| Formula | System | Theory | Remark | Result |
|---|---|---|---|---|
| InGaZnO4 quenched into the amorphous state at 270 K ps⁻¹ | O atom (bonded to 2 In, 1 Ga and 1 Zn; 2.78 Å from the defect) at interstitial H (charge -1; as H on metal; nearest metals Zn at 1.7 Å, In at 2.0 Å, Zn at 2.1 Å, Ga at 2.7 Å and Ga at 3.4 Å) | LAK on r2SCAN geometries | such values missed their lab check; a learned potential made the glass; usually not the lowest form at this charge | ¹⁷O quadrupolar coupling constant C_Q -2.17 MHz |
| amorphous In-Zn-O with In:Zn = 1:2 | O atom (bonded to 1 In and 3 Zn; 2.64 Å from the defect) at interstitial H (charge +1; as a hydroxyl; nearest metals Zn at 2.5 Å, In at 2.5 Å, In at 2.7 Å, In at 2.7 Å and In at 2.8 Å) | LAK on r2SCAN geometries | such values missed their lab check; a learned potential made the glass | ¹⁷O quadrupolar coupling constant C_Q -2.55 MHz |
| amorphous In-Zn-O with In:Zn = 1:1 | O atom (bonded to 2 In and 2 Zn; 3.34 Å from the defect) at an O vacancy holding two H (charge +2; as one H on metal and a hydroxyl; the missing O was bonded to 3 In and 1 Zn; nearest metals Zn at 1.9 Å, In at 2.2 Å, In at 2.2 Å, In at 2.7 Å and Zn at 3.3 Å) | r²SCAN | such values missed their lab check; a learned potential made the glass; the structure isn't a minimum in HSE06 | ¹⁷O quadrupolar coupling constant C_Q -2.73 MHz; quadrupole asymmetry parameter η 0.84 |
| amorphous indium gallium zinc oxide with an atomic ratio of In:Ga:Zn = 2:2:1 | O atom (bonded to 3 In and 1 Ga; 3.02 Å from the defect) at interstitial H (charge +1; as a hydroxyl; nearest metals In at 2.6 Å, Ga at 2.6 Å, In at 2.7 Å, Ga at 2.7 Å and Ga at 3.0 Å) | r²SCAN | such values missed their lab check; a learned potential made the glass | ¹⁷O quadrupolar coupling constant C_Q 2.55 MHz; quadrupole asymmetry parameter η 0.55 |
| amorphous indium gallium zinc oxide with an atomic ratio of In:Ga:Zn = 3:1:1 | O atom (bonded to 3 In and 1 Zn; 3.32 Å from the defect) at an O vacancy (charge +2; the missing O was bonded to 3 In and 1 Ga; nearest metals Ga at 2.1 Å, In at 2.5 Å, In at 2.5 Å, In at 2.7 Å and In at 3.3 Å) | HSE06 on r2SCAN geometries | such values missed their lab check; a learned potential made the glass | ¹⁷O quadrupolar coupling constant C_Q 3.00 MHz |
| amorphous In-Ga-Zn oxide (In:Ga:Zn = 4:2:3) | O atom (bonded to 3 In at 2.07 to 2.15 Å), defect-free, quenched sample 4 | HSE06 on r2SCAN geometries | such values missed their lab check; a learned potential made the glass | ¹⁷O quadrupolar coupling constant C_Q 3.91 MHz |
| amorphous In-Ga-Zn oxide (In:Ga:Zn = 10:1:1) | O atom (bonded to 3 In; 3.30 Å from the defect) at an O vacancy holding two H (charge 0; as two H on metals; the missing O was bonded to 3 In and 1 Zn; nearest metals In at 2.1 Å, In at 2.2 Å, Zn at 2.3 Å, In at 3.1 Å and In at 3.2 Å) | HSE06 on r2SCAN geometries | such values missed their lab check; a learned potential made the glass | ¹⁷O quadrupolar coupling constant C_Q -2.98 MHz |
| am-In2O3 | O atom (bonded to 3 In; 2.72 Å from the defect) at an O vacancy (charge +2; the missing O was bonded to 4 In; nearest metals In at 2.5 Å, In at 2.6 Å, In at 2.6 Å, In at 2.8 Å and In at 3.3 Å) | r²SCAN | such values missed their lab check; a learned potential made the glass | ¹⁷O quadrupolar coupling constant C_Q 5.79 MHz; quadrupole asymmetry parameter η 0.51 |
| amorphous indium gallium zinc oxide with an atomic ratio of In:Ga:Zn = 1:2:1 | O atom (bonded to 2 In and 2 Ga; 2.37 Å from the defect) at an O vacancy holding two H (charge +2; as one H on metal and a hydroxyl; the missing O was bonded to 2 In, 1 Ga and 1 Zn; nearest metals Zn at 2.0 Å, Ga at 2.1 Å, In at 2.5 Å, In at 2.9 Å and Ga at 3.2 Å) | r²SCAN | such values missed their lab check; a learned potential made the glass | ¹⁷O quadrupolar coupling constant C_Q -3.49 MHz; quadrupole asymmetry parameter η 0.70 |
| amorphous In-Zn-O with In:Zn = 1:3 | O atom (bonded to 1 In and 3 Zn at 1.95 to 2.15 Å), pristine, quenched model 4 | LAK on r2SCAN geometries | such values missed their lab check; a learned potential made the glass; the sign means little, as η is near 1 | ¹⁷O quadrupolar coupling constant C_Q 1.81 MHz |
| amorphous indium gallium zinc oxide with an atomic ratio of In:Ga:Zn = 1:1:2 | O atom (bonded to 2 Ga and 2 Zn; to 1 In, 1 Ga and 1 Zn without the defect; 1.94 Å from the defect) at an O vacancy (charge +2; the missing O was bonded to 2 Ga and 1 Zn; nearest metals Zn at 1.9 Å, Ga at 2.2 Å, Zn at 2.5 Å, Zn at 2.6 Å and Ga at 2.9 Å) | r²SCAN | such values missed their lab check; a learned potential made the glass; includes a lasting rearrangement of the glass | ¹⁷O quadrupolar coupling constant C_Q 3.85 MHz; quadrupole asymmetry parameter η 0.48 |
| amorphous In-Ga-O with In:Ga = 3:1 | O atom (bonded to 3 In and 1 Ga; 3.26 Å from the defect) at interstitial H (charge +1; as a hydroxyl; nearest metals In at 2.6 Å, In at 2.6 Å, Ga at 2.8 Å, In at 2.8 Å and In at 3.2 Å) | r²SCAN | such values missed their lab check; a learned potential made the glass; includes a lasting rearrangement of the glass | ¹⁷O quadrupolar coupling constant C_Q -2.07 MHz; quadrupole asymmetry parameter η 0.22 |
| amorphous In-Ga-Zn oxide (In:Ga:Zn = 2:1:1) | O atom (of a hydroxyl; neighbours In at 2.24 Å (which has 5 O), In at 2.29 Å (6 O), In at 2.31 Å (5 O); H at 0.986 Å; 0.99 Å from the defect) at an O vacancy holding two H (charge +2; as one H on metal and a hydroxyl; the missing O was bonded to 1 In, 1 Ga and 1 Zn; nearest metals Ga at 1.8 Å, Zn at 2.1 Å, In at 2.1 Å, Ga at 3.0 Å and Zn at 3.6 Å) | HSE06 on r2SCAN geometries | such values missed their lab check; a learned potential made the glass; includes a lasting rearrangement of the glass | ¹⁷O quadrupolar coupling constant C_Q -4.64 MHz; quadrupole asymmetry parameter η 0.57 |
| amorphous indium gallium zinc oxide with an atomic ratio of In:Ga:Zn = 1:3:6 | O atom (bonded to 4 Zn; 3.29 Å from the defect) at an O vacancy (charge 0; the missing O was bonded to 1 In, 1 Ga and 2 Zn; nearest metals Ga at 1.7 Å, Zn at 1.7 Å, Zn at 1.9 Å, In at 2.8 Å and Ga at 3.5 Å) | r²SCAN | such values missed their lab check; a learned potential made the glass | ¹⁷O quadrupolar coupling constant C_Q 1.61 MHz; quadrupole asymmetry parameter η 0.70 |
| amorphous indium gallium zinc oxide with an atomic ratio of In:Ga:Zn = 1:4:1 | O atom (bonded to 1 In and 2 Ga at 1.87 to 2.15 Å), pristine, quenched model 2 | HSE06 on r2SCAN geometries | such values missed their lab check; a learned potential made the glass | ¹⁷O quadrupolar coupling constant C_Q 5.69 MHz |
| amorphous In-Zn oxide (In:Zn = 1:5) | O atom (bonded to 3 Zn; 2.78 Å from the defect) at an O vacancy holding one H (charge -1; as H on metal; the missing O was bonded to 4 Zn; nearest metals Zn at 1.8 Å, Zn at 1.9 Å, Zn at 2.2 Å, Zn at 2.8 Å and Zn at 3.4 Å) | HSE06 on r2SCAN geometries | such values missed their lab check; a learned potential made the glass; it may ionize in a larger cell; metals trap two of the electrons, and in HSE06 such forms are almost never as stable as charge +1 | ¹⁷O quadrupolar coupling constant C_Q 3.20 MHz |
| amorphous In-Ga-O with In:Ga = 1:5 | O atom (bonded to 3 Ga; 2.96 Å from the defect) at interstitial H (charge -1; as a hydroxyl; nearest metals Ga at 2.5 Å, Ga at 2.5 Å, Ga at 2.7 Å, Ga at 3.0 Å and Ga at 3.1 Å) | HSE06 on r2SCAN geometries | such values missed their lab check; a learned potential made the glass; metals trap two of the electrons, and in HSE06 such forms are almost never as stable as charge +1; includes a lasting rearrangement of the glass; the sign means little, as η is near 1 | ¹⁷O quadrupolar coupling constant C_Q -4.25 MHz |
| amorphous Ga-Zn-O with Ga:Zn = 1:2 | O atom (bonded to 1 Ga and 2 Zn; 3.43 Å from the defect) at an O vacancy holding two H (charge +2; as one H on metal and a hydroxyl; the missing O was bonded to 1 Ga and 3 Zn; nearest metals Ga at 1.9 Å, Zn at 1.9 Å, Zn at 2.1 Å, Zn at 2.8 Å and Zn at 3.3 Å) | LAK on r2SCAN geometries | such values missed their lab check; a learned potential made the glass; the sign means little, as η is near 1 | ¹⁷O quadrupolar coupling constant C_Q -4.01 MHz |
| amorphous indium gallium zinc oxide with an atomic ratio of In:Ga:Zn = 3:1:2 | O atom (neighbours Zn at 1.98 Å (which has 5 O), In at 2.06 Å (5 O), In at 2.18 Å (5 O); 3.78 Å from the defect) at an O vacancy holding one H (charge -1; as H on metal; the missing O was bonded to 3 In; nearest metals In at 1.5 Å, In at 2.2 Å, Ga at 2.5 Å, In at 2.7 Å and In at 3.5 Å) | HSE06 on r2SCAN geometries | such values missed their lab check; a learned potential made the glass; it may ionize in a larger cell; metals trap two of the electrons, and in HSE06 such forms are almost never as stable as charge +1; includes a lasting rearrangement of the glass | ¹⁷O quadrupolar coupling constant C_Q 5.57 MHz; quadrupole asymmetry parameter η 0.53 |
| amorphous indium gallium zinc oxide with an atomic ratio of In:Ga:Zn = 5:1:3 | O atom (bonded to 2 In, 1 Ga and 1 Zn; 3.78 Å from the defect) at an O vacancy (charge 0; the missing O was bonded to 3 In and 1 Zn; nearest metals Zn at 1.6 Å, In at 2.0 Å, In at 2.2 Å, In at 2.4 Å and In at 3.6 Å) | r²SCAN | such values missed their lab check; a learned potential made the glass; it may ionize in a larger cell; the sign means little, as η is near 1 | ¹⁷O quadrupolar coupling constant C_Q 1.58 MHz; quadrupole asymmetry parameter η 0.98 |
| amorphous In-Ga-Zn oxide (In:Ga:Zn = 2:3:1) | O atom (bonded to 3 Ga and 1 Zn at 1.85 to 2.22 Å), defect-free, quenched sample 1 | HSE06 on r2SCAN geometries | such values missed their lab check; a learned potential made the glass | ¹⁷O quadrupolar coupling constant C_Q 3.44 MHz |
| amorphous indium gallium zinc oxide with an atomic ratio of In:Ga:Zn = 1:1:4 | O atom (bonded to 1 In and 3 Zn; 2.78 Å from the defect) at an O vacancy holding two H (charge 0; as two H on metals; the missing O was bonded to 4 Zn; nearest metals Zn at 1.9 Å, Zn at 2.0 Å, Zn at 2.1 Å, Zn at 2.1 Å and Zn at 3.7 Å) | LAK on r2SCAN geometries | such values missed their lab check; a learned potential made the glass; includes a lasting rearrangement of the glass | ¹⁷O quadrupolar coupling constant C_Q -2.41 MHz |
| amorphous indium gallium zinc oxide with an atomic ratio of In:Ga:Zn = 2:1:2 | O atom (bonded to 1 In, 1 Ga and 1 Zn; 3.32 Å from the defect) at interstitial H (charge -1; as a hydroxyl; nearest metals Ga at 2.5 Å, Ga at 2.6 Å, Zn at 2.7 Å, Zn at 2.7 Å and Zn at 3.0 Å) | r²SCAN | such values missed their lab check; a learned potential made the glass; it may ionize in a larger cell; metals trap two of the electrons, and in HSE06 such forms are almost never as stable as charge +1; includes a lasting rearrangement of the glass | ¹⁷O quadrupolar coupling constant C_Q 5.88 MHz; quadrupole asymmetry parameter η 0.26 |
| am-Ga2O3 | O atom (bonded to 3 Ga at 1.80 to 2.01 Å), pristine, quenched model 3 | r²SCAN | such values missed their lab check; a learned potential made the glass | ¹⁷O quadrupolar coupling constant C_Q 5.82 MHz; quadrupole asymmetry parameter η 0.66 |
| amorphous In-Ga-Zn oxide (In:Ga:Zn = 1:3:2) | O atom (bonded to 1 In, 1 Ga and 2 Zn; 3.08 Å from the defect) at interstitial H (charge -1; as a hydroxyl; nearest metals Zn at 2.3 Å, Ga at 2.4 Å, Ga at 2.4 Å, In at 2.8 Å and In at 3.2 Å) | HSE06 on r2SCAN geometries | such values missed their lab check; a learned potential made the glass; metals trap two of the electrons, and in HSE06 such forms are almost never as stable as charge +1; includes a lasting rearrangement of the glass | ¹⁷O quadrupolar coupling constant C_Q 3.48 MHz |
| amorphous indium gallium zinc oxide with an atomic ratio of In:Ga:Zn = 5:1:6 | O atom (bonded to 3 In and 1 Zn; to 3 In without the defect; 3.20 Å from the defect) at interstitial H (charge -1; as a hydroxyl; nearest metals Zn at 2.4 Å, Zn at 2.5 Å, In at 2.5 Å, Zn at 2.5 Å and In at 2.9 Å) | r²SCAN | such values missed their lab check; a learned potential made the glass; metals trap two of the electrons, and in HSE06 such forms are almost never as stable as charge +1; includes a lasting rearrangement of the glass; the sign means little, as η is near 1 | ¹⁷O quadrupolar coupling constant C_Q 2.90 MHz; quadrupole asymmetry parameter η 0.92 |